Formula & Symmetry & Theory & Remark & Hole mass (harmonic mean over directions) [m_e] \\
\hline
ZnSnO$_3$ & C2/m, No. 12 & r2SCAN meta-GGA & doubtful & 2.459 \\
BiGaS$_3$ & P2$_1$/m, No. 11 & r2SCAN meta-GGA & - & 1.533 \\
CdMgSSe & P$\bar{4}$m2, No. 115 & AM05 & - & 0.432 \\
Mg4InGaNb2N8 & Pm & r2SCAN meta-GGA & - & 1.837 \\